First-principles data

| formula | space group | system | method | remark | e²qQ/h for ⁶⁹Ga [MHz] | N↑ − N↓ in the atom's Voronoi cell [electrons] |
|---|---|---|---|---|---|---|
| wurtzite GaN | P63mc | Mn on Ga's site next to a vacancy of Ga, charge +1, spin 2, about C1 symmetry, nucleus: Ga with 4 N at 1.92 to 1.95 Å, 5.57 Å from the atom with the most spin | r²SCAN on HSE06 geometries | a state with opposed spins is lower; the ground state is unsure | 11.2 | -0.007 |